Calculated properties

PET-OMat-S (machine-learned potential) run on CaFeIrP2 (space group I-4m2) finished: bulk modulus B_0 = 91 GPa
PET-OMAD-S (machine-learned potential) run on ClIK2 (space group P4/mmm) finished: bulk modulus B_0 = 15 GPa
HSE06 run on VIr3 (space group P63/mmc) finished: bulk modulus B_0 = 372 GPa
PBEsol run on MnRuScSi2 (space group I-4m2) finished: bulk modulus B_0 = 163 GPa
PBEsol run on Rb2Li2PbO4 (space group C2/m) finished: bulk modulus B_0 = 62 GPa
PBEsol run on Nb3Ir5 (space group Amm2) finished: bulk modulus B_0 = 304 GPa
MACE-MPA-0 (machine-learned potential) run on MnNi2Sc3 (space group P4/mmm) finished: bulk modulus B_0 = 68 GPa
PET-OMat-S (machine-learned potential) run on C4VW3 (space group Fmm2) finished: bulk modulus B_0 = 352 GPa